DFT results

According to B3LYP-D4/C-PCM, the second transition state in the aqueous cleavage of the B-N bond of B(NH2)(OH)-NHB(NH2)2 (a cluster model of boron nitride) by water (helped by H3PO4) (3 further explicit waters, etchant at 1 mol/L, associative path; at this point: H transfer) has a d(B–N) for the bond to the leaving group of 1.514 Å and an absolute value of the imaginary frequency of 732 cm^-1.
At the ωB97X-D3(BJ) level, the reactant complex of the gas-phase ligand exchange SiH(N(CH3)2)3 + BH3 → SiH2(N(CH3)2)2 + BH2N(CH3)2 (singlet) shows a d(B–N) for the bond formed by the reaction of 1.64 Å and a Mayer bond order of the B–N bond formed in the reaction of 0.68.